Computed values

According to r²SCAN, tetragonal ZrMn₂Zn₃ (space group P4/mmm, #123) (biaxially strained by -3% in the (001) plane) (remark: doubtful) has a longest distance from Zn to its first shell of neighbours of 3.089 Å. At the TM level, tetragonal ZrPtO₄ (space group I4₁md, #109) shows a calculated smallest direct gap of 1.220 eV.